Calculated properties

We ran one-shot HSE06 on r2SCAN+rVV10 orbitals and geometries on an unsupported (100) nanosheet comprising 6 cationic layers of orthorhombic Pca21-HfO2 (polar axis along c, 1×2 cell, no passivation, 2 Hf replaced by Lu with 1 vacant O site(s) per 51 Å² cell, dopants in the middle layers) (remark: not checked against measurements; the doped film is only metastable; includes a rearrangement of a face) and found that its solution energy of Lu taking up bixbyite Lu2O3 and giving off monoclinic HfO2 is 0.607 eV per Lu.